Relaxed structures from a DFT study of HF adsorbed on Co/Si-terminated CoSi2(110)

They can include metastable forms and reference structures, such as a clean host or a free molecule. Learned potentials proposed many of the starting structures, and made any amorphous part.

A slab (Co30FHSi60), relaxed in rev-vdW-DF2 with the first 54 atoms held:
92
Lattice="11.3475 0 0 -3.7825 10.6985 0 0 0 22.5" pbc="T T F"
Co 0 0 6
Si 6.935 0.446 6
Si 9.456 1.337 6
Co 5.043 1.783 6
Si 0.63 2.229 6
Si 3.152 3.12 6
Co -1.261 3.566 6
Si 5.674 4.012 6
Si 8.195 4.904 6
Co 3.783 5.349 6
Si -0.63 5.795 6
Si 1.891 6.687 6
Co -2.522 7.132 6
Si 4.413 7.578 6
Si 6.935 8.47 6
Co 2.522 8.915 6
Si -1.891 9.361 6
Si 0.63 10.253 6
Si 1.261 0.446 7.891
Co 8.195 0.892 7.891
Si 3.783 1.337 7.891
Si 6.304 2.229 7.891
Co 1.891 2.675 7.891
Si 8.826 3.12 7.891
Si 0 4.012 7.891
Co 6.935 4.458 7.891
Si 2.522 4.904 7.891
Si 5.043 5.795 7.891
Co 0.63 6.241 7.891
Si 7.565 6.687 7.891
Si -1.261 7.578 7.891
Co 5.674 8.024 7.891
Si 1.261 8.47 7.891
Si 3.782 9.361 7.891
Co -0.63 9.807 7.891
Si 6.304 10.253 7.891
Co 0 0 9.783
Si 6.935 0.446 9.783
Si 9.456 1.337 9.783
Co 5.043 1.783 9.783
Si 0.63 2.229 9.783
Si 3.152 3.12 9.783
Co -1.261 3.566 9.783
Si 5.674 4.012 9.783
Si 8.195 4.904 9.783
Co 3.783 5.349 9.783
Si -0.63 5.795 9.783
Si 1.891 6.687 9.783
Co -2.522 7.132 9.783
Si 4.413 7.578 9.783
Si 6.935 8.47 9.783
Co 2.522 8.915 9.783
Si -1.891 9.361 9.783
Si 0.63 10.253 9.783
Co 8.19 0.894 11.608
Co 6.932 4.454 11.61
Co 5.672 8.024 11.612
Si 1.247 0.441 11.693
Si 3.81 1.344 11.714
Si 6.29 2.225 11.719
Co 1.898 2.671 11.674
Si 8.826 3.119 11.693
Si -0.011 4.003 11.69
Si 2.537 4.906 11.692
Si 5.042 5.795 11.695
Co 0.63 6.241 11.687
Si 7.564 6.684 11.691
Si -1.276 7.579 11.691
Si 1.275 8.477 11.693
Si 3.779 9.361 11.695
Co -0.627 9.812 11.673
Si 6.302 10.255 11.694
Si 0.575 2.211 13.505
Si 3.195 3.141 13.505
Si -0.708 5.769 13.492
Si 1.965 6.711 13.495
Si -1.946 9.345 13.507
Si 0.673 10.258 13.512
Si 7.015 0.459 13.557
Si 9.39 1.308 13.568
Co 5.063 1.784 13.614
Co 10.067 3.552 13.561
Si 5.745 4.052 13.556
Si 8.133 4.877 13.566
Co 3.804 5.352 13.567
Co 8.8 7.128 13.56
Si 4.472 7.602 13.561
Si 6.871 8.449 13.558
Co 2.54 8.928 13.57
Co 7.544 10.693 13.562
H 5.862 2.739 15.965
F 5.337 1.988 16.197

A slab (Co30FHSi60), relaxed in rev-vdW-DF2 with the first 54 atoms held:
92
Lattice="11.3475 0 0 -3.7825 10.6985 0 0 0 22.5" pbc="T T F"
Co 0 0 6
Si 6.935 0.446 6
Si 9.456 1.337 6
Co 5.043 1.783 6
Si 0.63 2.229 6
Si 3.152 3.12 6
Co -1.261 3.566 6
Si 5.674 4.012 6
Si 8.195 4.904 6
Co 3.783 5.349 6
Si -0.63 5.795 6
Si 1.891 6.687 6
Co -2.522 7.132 6
Si 4.413 7.578 6
Si 6.935 8.47 6
Co 2.522 8.915 6
Si -1.891 9.361 6
Si 0.63 10.253 6
Si 1.261 0.446 7.891
Co 8.195 0.892 7.891
Si 3.783 1.337 7.891
Si 6.304 2.229 7.891
Co 1.891 2.675 7.891
Si 8.826 3.12 7.891
Si 0 4.012 7.891
Co 6.935 4.458 7.891
Si 2.522 4.904 7.891
Si 5.043 5.795 7.891
Co 0.63 6.241 7.891
Si 7.565 6.687 7.891
Si -1.261 7.578 7.891
Co 5.674 8.024 7.891
Si 1.261 8.47 7.891
Si 3.782 9.361 7.891
Co -0.63 9.807 7.891
Si 6.304 10.253 7.891
Co 0 0 9.783
Si 6.935 0.446 9.783
Si 9.456 1.337 9.783
Co 5.043 1.783 9.783
Si 0.63 2.229 9.783
Si 3.152 3.12 9.783
Co -1.261 3.566 9.783
Si 5.674 4.012 9.783
Si 8.195 4.904 9.783
Co 3.783 5.349 9.783
Si -0.63 5.795 9.783
Si 1.891 6.687 9.783
Co -2.522 7.132 9.783
Si 4.413 7.578 9.783
Si 6.935 8.47 9.783
Co 2.522 8.915 9.783
Si -1.891 9.361 9.783
Si 0.63 10.253 9.783
Co 1.891 2.674 11.61
Co 0.633 6.239 11.608
Co -0.631 9.809 11.61
Si 1.259 0.447 11.695
Co 8.195 0.893 11.696
Si 3.782 1.338 11.695
Si 6.287 2.229 11.694
Si 8.838 3.13 11.691
Si 0 4.013 11.693
Co 6.934 4.458 11.674
Si 2.523 4.901 11.695
Si 5.028 5.786 11.694
Si 7.582 6.686 11.692
Si -1.258 7.578 11.693
Co 5.674 8.022 11.695
Si 1.257 8.468 11.691
Si 3.767 9.357 11.692
Si 6.316 10.255 11.687
Si 6.844 0.42 13.487
Si 9.544 1.37 13.489
Si 5.623 3.996 13.508
Si 8.248 4.919 13.509
Si 4.327 7.546 13.488
Si 7.022 8.494 13.492
Co 0.012 0.003 13.57
Co 5.014 1.782 13.568
Si 0.692 2.251 13.563
Si 3.079 3.092 13.562
Co -1.239 3.581 13.561
Co 3.759 5.332 13.568
Si -0.561 5.819 13.56
Si 1.824 6.654 13.569
Co -2.493 7.134 13.562
Co 2.486 8.903 13.558
Si -1.83 9.384 13.56
Si 0.559 10.233 13.568
H 5.854 10.106 15.448
F 5.273 9.92 16.176

A slab (Co30FHSi60), relaxed in rev-vdW-DF2 with the first 54 atoms held:
92
Lattice="11.3475 0 0 -3.7825 10.6985 0 0 0 22.5" pbc="T T F"
Co 0 0 6
Si 6.935 0.446 6
Si 9.456 1.337 6
Co 5.043 1.783 6
Si 0.63 2.229 6
Si 3.152 3.12 6
Co -1.261 3.566 6
Si 5.674 4.012 6
Si 8.195 4.904 6
Co 3.783 5.349 6
Si -0.63 5.795 6
Si 1.891 6.687 6
Co -2.522 7.132 6
Si 4.413 7.578 6
Si 6.935 8.47 6
Co 2.522 8.915 6
Si -1.891 9.361 6
Si 0.63 10.253 6
Si 1.261 0.446 7.891
Co 8.195 0.892 7.891
Si 3.783 1.337 7.891
Si 6.304 2.229 7.891
Co 1.891 2.675 7.891
Si 8.826 3.12 7.891
Si 0 4.012 7.891
Co 6.935 4.458 7.891
Si 2.522 4.904 7.891
Si 5.043 5.795 7.891
Co 0.63 6.241 7.891
Si 7.565 6.687 7.891
Si -1.261 7.578 7.891
Co 5.674 8.024 7.891
Si 1.261 8.47 7.891
Si 3.782 9.361 7.891
Co -0.63 9.807 7.891
Si 6.304 10.253 7.891
Co 0 0 9.783
Si 6.935 0.446 9.783
Si 9.456 1.337 9.783
Co 5.043 1.783 9.783
Si 0.63 2.229 9.783
Si 3.152 3.12 9.783
Co -1.261 3.566 9.783
Si 5.674 4.012 9.783
Si 8.195 4.904 9.783
Co 3.783 5.349 9.783
Si -0.63 5.795 9.783
Si 1.891 6.687 9.783
Co -2.522 7.132 9.783
Si 4.413 7.578 9.783
Si 6.935 8.47 9.783
Co 2.522 8.915 9.783
Si -1.891 9.361 9.783
Si 0.63 10.253 9.783
Co 8.197 0.891 11.612
Co 6.937 4.462 11.611
Co 5.679 8.022 11.608
Si 1.247 0.439 11.693
Si 3.798 1.336 11.691
Si 6.305 2.232 11.691
Co 1.892 2.675 11.687
Si 8.827 3.12 11.695
Si -0.015 4.01 11.692
Si 2.532 4.912 11.69
Si 5.043 5.796 11.693
Co 0.624 6.244 11.674
Si 7.579 6.69 11.719
Si -1.289 7.572 11.714
Si 1.275 8.475 11.693
Si 3.784 9.359 11.694
Co -0.634 9.803 11.672
Si 6.307 10.253 11.695
Si 0.556 2.204 13.495
Si 3.23 3.147 13.491
Si -0.674 5.775 13.505
Si 1.946 6.705 13.505
Si -1.933 9.357 13.512
Si 0.684 10.269 13.508
Si 6.998 0.467 13.558
Si 9.398 1.314 13.561
Co 5.069 1.788 13.56
Co 10.065 3.563 13.567
Si 5.736 4.038 13.566
Si 8.124 4.865 13.557
Co 3.802 5.363 13.561
Co 8.806 7.132 13.613
Si 4.479 7.608 13.568
Si 6.854 8.457 13.557
Co 2.542 8.922 13.563
Co 7.547 10.686 13.57
H 8.009 6.179 15.974
F 8.521 6.937 16.209
